Simulation summary

C at the Σ3(111)[1-10] coherent twin boundary in fcc Rh, interstitial segregant, 5.33 atoms/nm² of boundary by r2SCAN + Landauer transport (remark: this method missed its lab check on pure metals' clean boundaries; the solute hardly binds there; the solute's site lies off the boundary plane; may not be converged) -> ΔRA relative to the clean boundary 0.16 fΩ m², Sharvin-corrected specific resistance 0.234 fΩ m², ⟨R⟩, average electron reflection probability 34.1 %, conductance per area from the Landauer formula 1.459 ×10¹⁵ S/m²
quartz (SiO2) in P3221, defect pair of sodium at an interstitial site and magnesium replacing silicon, charge 0, spin 1/2, about C1 symmetry, nucleus: O with 2 Si at 1.62 Å, 4.82 Å from the atom with the most spin by DD-PBE0 on HSE06 geometries -> Fermi contact hyperfine coupling a_iso of ¹⁷O -6.98 MHz, ¹⁷O anisotropic HFCC A_aniso (A∥ = A_iso + 2A_aniso) -1.80 MHz, e²qQ/h for ¹⁷O -5.41 MHz, spin density integrated over the atom's Voronoi cell 0.009 electrons
SiH3N(CH3)2* → N(CH3)2* + SiH3* on Si-terminated NbSi2(10-12) with 13.7 preadsorbed Si atoms/nm², lateral cell area: 1.53 nm² by r2SCAN+rVV10//rev-vdW-DF2 (remark: the same calculation in rev-vdW-DF2 missed its lab check on clean surfaces' barriers; the surface itself rearranges; the layer rearranges into a higher form than its reference, and a lower one may exist; the layer has a lower arrangement that the search missed) -> Ea,rev (from separately adsorbed products) 1.12 eV
Cu2O in Pn-3m, Mg on Cu's site next to a vacancy of O, charge -1 by r2SCAN -> Bader charge of one Cu atom 1.1 Å from the defect center 0.27 e, Bader charge of one O atom 1.2 Å from the defect center -1.26 e, Bader charge of one O atom 2.4 Å from the defect center -1.19 e, Bader charge of one Cu atom 2.4 Å from the defect center 0.43 e, Bader charge of one Cu atom 2.8 Å from the defect center 0.20 e, Bader charge of one O atom 2.8 Å from the defect center -1.22 e
bare monoclinic HfO2(-111), reaction SiH3* → SiH2* + H* (further dissociation; following SiH3(NiPr2) → SiH3* + NiPr2*; the grafted Si is bonded to one O of the surface), lateral cell size 1.31 nm² by HSE06-D3(BJ)//r2SCAN+rVV10 -> theoretical thin-slab band gap with surface states for the starting surface 3.64 eV, ε_HOMO of the starting slab relative to the vacuum level -5.26 eV, pre-reaction slab LUMO (vs. vacuum) -1.62 eV, theoretical band gap Eg of the thin slab with surface states at the transition-state geometry 3.61 eV, theoretical band gap of the thin slab with adsorbed products (surface states included) 3.47 eV
(111) SrF2 surface, reaction Sr* + 2 F* + SiI4(g) → Sr vacancy + SrFI(g) + SiFI3(g) at a top Sr atom (originally bonded to 7 F), A = 1.29 nm² per surface cell by HSE06-D3(BJ)//r2SCAN+rVV10 (remark: r2SCAN+rVV10 missed its lab check on which materials etch) -> overall reaction energy, normalised to the number of atoms removed 5.71 eV
a free-standing (001) film of 6 cation layers cut from polar orthorhombic (Pca21) ZrO2, polar axis c, 1×2 cell, with 2 × (OH⁻ added on the positive face and H⁺ added on the negative face), doped with 1 Nb for Zr and 1 N for O per 53 Å² cell, dopants in the outermost cation layer at the polarization's negative face by PBEsol on r2SCAN+rVV10 geometries (remark: not checked against measurements; sensitive to the arrangement of H) -> change in the vacuum level difference across the slab relative to the undoped slab (positively polarised face minus negatively polarised face) -1.05 eV
gas-phase abstraction from Ti(CH3)Cl3 by OH to form Ti(CH2)Cl3 and H2O by PBE0-D3(BJ)//ωB97X-D3(BJ) (remark: the same calculation in ωB97M-V missed its lab check on activation energies) -> ΔH‡(298 K) relative to separated reactants on the doublet surface -9.4 kJ mol⁻¹